Computed values

wet-chemical oxidation of the Ge-H bond in GeH3-H with an aqueous H2O2 solution, 3 further explicit waters, etchant at 1 mol/L, one-step oxidation
functional: r2SCAN-D4/SMD//B3LYP-D4
remark: this method missed its lab check; the change with temperature is unreliable; B3LYP-D4 and ωB97M-V disagree, so the saddle may be misplaced; ωB97M-V's barriers for Ge and SiGe are far above those from measured etch rates
base-10 logarithm of the per-bond Eyring rate in s⁻¹ at 80 °C and an etchant concentration of 1 mol L⁻¹: -1.8

aqueous cleavage of the Si-H bond of Si(OSiH3)3-H (a cluster model of silicon's native oxide) by water, 3 further explicit waters, in pure water, associative path
functional: LC-ωPBE-D3(BJ)/SMD//B3LYP-D4
remark: this method missed its lab check; the change with temperature is unreliable
log10(k_Eyring/s⁻¹) per bond at 80 °C in pure water: -5.4
log10(k_Eyring/s⁻¹) per bond at 160 °C in pure water: -3.7

oxidation of the Ge–Si bond in Ge(SiH3)(OH)2-SiH3 (a cluster model of SiGe) by aqueous H2O2 in the presence of NH3, 3 further explicit waters, etchant at 1 mol/L, its parts already together, multistep oxidation
functional: LC-ωPBE-D3(BJ)/SMD//B3LYP-D4
remark: this method missed its lab check; the change with temperature is unreliable; ωB97M-V's barriers for Ge and SiGe are far above those from measured etch rates
base-10 logarithm of the per-bond Eyring rate in s⁻¹ at 80 °C and a pre-associated etchant concentration of 1 mol L⁻¹: -4.6

reaction of the OH⁻ anion with Si(OH)3–OSi(OH)3 (model compound for SiO2) that cleaves the Si–O linkage in water, no further explicit waters, etchant at 1 mol/L, associative path
functional: DLPNO-CCSD(T)/CBS//B3LYP-D4 plus ωB97M-V/SMD solvation
remark: this method missed its lab check; the change with temperature is unreliable; with so few waters the separated reactants lie too high, so the etchant seems too reactive
base-10 logarithm of the per-bond Eyring rate in s⁻¹ at 80 °C and an etchant concentration of 1 mol L⁻¹: 6.7

H3O⁺-assisted cleavage of the Si–N bond of Si(OH)2F-NHSiH3 (a Si3N4 model cluster) by HF in water, 3 further explicit waters, etchant at 1 mol/L, its parts already together, associative path
functional: LC-ωPBE-D3(BJ)/SMD//B3LYP-D4
remark: this method missed its lab check; the change with temperature is unreliable; ωB97M-V's Si-N barriers are far below those from measured etch rates
base-10 logarithm of the per-bond Eyring rate in s⁻¹ at 80 °C and a pre-associated etchant concentration of 1 mol L⁻¹: 5.2

aqueous cleavage of the Si-Si bond of Si(OH)3-SiH2CH3 (a cluster model of carbon-doped silicon) by OH⁻, 3 further explicit waters, etchant at 1 mol/L, associative path
functional: r2SCAN-D4/SMD//B3LYP-D4
remark: this method missed its lab check; the change with temperature is unreliable; B3LYP-D4 and ωB97M-V disagree, so the saddle may be misplaced
base-10 logarithm of the per-bond Eyring rate in s⁻¹ at 80 °C and an etchant concentration of 1 mol L⁻¹: 4.1

oxidation of the Ge–H bond in the Ge cluster model Ge(GeH3)2(OH)-H by peracetic acid in aqueous solution, 3 further explicit waters, etchant at 1 mol/L, one-step oxidation
functional: r2SCAN-D4/SMD//B3LYP-D4
remark: this method missed its lab check; the change with temperature is unreliable; B3LYP-D4 and ωB97M-V disagree, so the saddle may be misplaced; ωB97M-V's barriers for Ge and SiGe are far above those from measured etch rates
base-10 logarithm of the per-bond Eyring rate in s⁻¹ at 80 °C and an etchant concentration of 1 mol L⁻¹: 3.6

wet-etch reaction in which aqueous OH⁻ breaks the Ge-Ge bond of germanium modeled as a Ge(GeH3)2(OH)-GeH3 cluster, 3 further explicit waters, etchant at 1 mol/L, associative path
functional: LC-ωPBE-D3(BJ)/SMD//B3LYP-D4
remark: this method missed its lab check; the change with temperature is unreliable; ωB97M-V's barriers for Ge and SiGe are far above those from measured etch rates
base-10 logarithm of the per-bond Eyring rate in s⁻¹ at 80 °C and an etchant concentration of 1 mol L⁻¹: -2.6

aqueous cleavage of the Si-N bond of Si(OH)2-NH in the ring Si(OH)2NH(SiH2NH)3 (a cluster model of silicon nitride) by water, 3 further explicit waters, in pure water, associative path
functional: r2SCAN-D4/SMD//B3LYP-D4
remark: this method missed its lab check; the change with temperature is unreliable; a lower path may exist; ωB97M-V's Si-N barriers are far below those from measured etch rates
log10(k_Eyring/s⁻¹) per bond at 80 °C in pure water: 0.8
log10(k_Eyring/s⁻¹) per bond at 160 °C in pure water: 1.0

Si-N cleavage reaction in silicon nitride wet etching by aqueous NH2O⁻ (model cluster Si(NH2)2(OH)-NHSiH3), 3 further explicit waters, etchant at 1 mol/L, associative path
functional: LC-ωPBE-D3(BJ)/SMD//B3LYP-D4
remark: this method missed its lab check; the change with temperature is unreliable; ωB97M-V's Si-N barriers are far below those from measured etch rates
base-10 logarithm of the per-bond Eyring rate in s⁻¹ at 80 °C and an etchant concentration of 1 mol L⁻¹: 3.4

the aqueous cleavage of the Si-O bond of Si(OSiH3)2F-OSiH3 (a cluster model of SiO2) by HF with acetic acid, 3 further explicit waters, etchant at 1 mol/L, its parts already together, associative path
functional: ωB97M-V/C-PCM//B3LYP-D4
remark: this method missed its lab check; the change with temperature is unreliable
base-10 logarithm of the per-bond Eyring rate in s⁻¹ at 80 °C and a pre-associated etchant concentration of 1 mol L⁻¹: 2.5

aqueous Ge-Si scission with F⁻ as the etching species (GeH3-SiH3 cluster for SiGe), 3 further explicit waters, etchant at 1 mol/L, direct path with no adduct
functional: LC-ωPBE-D3(BJ)/SMD//B3LYP-D4
remark: this method missed its lab check; the change with temperature is unreliable; ωB97M-V's barriers for Ge and SiGe are far above those from measured etch rates
base-10 logarithm of the per-bond Eyring rate in s⁻¹ at 80 °C and an etchant concentration of 1 mol L⁻¹: -15.1